First-principles data

[ωB97X-D3(BJ)] gaseous MoH2(EtCp)(HCOO): dipole moment = 2.33 D
[ωB97X-D3(BJ)] gaseous Sn(CH3N(CH3)NH)Cl3: dipole moment = 3.76 D
[scalar-relativistic r2SCAN] an isolated pair of neutral La and Pb atoms, lowest electronic state found, positive if the Pb end is positive: dipole moment (0.4 Å apart) = 0.59 D, dipole moment (0.45 Å apart) = 1.19 D, dipole moment (0.5 Å apart) = 2.12 D, dipole moment (0.6 Å apart) = -0.60 D, dipole moment (0.7 Å apart) = 0.26 D, dipole moment (0.8 Å apart) = 0.87 D
[ωB97X-D3(BJ)] gaseous WBrF4: dipole moment = 0.29 D